Calculated properties

Q: What does RPBE on r2SCAN geometries give for vacancy-mediated iridium diffusion in NNb (P-6m2, No. 187) (on N's site, paired with a vacancy of N) (remark: the same calculation in r2SCAN missed its lab check)?
A: The activation energy for diffusion with a frozen-in vacancy concentration is 2.06 eV.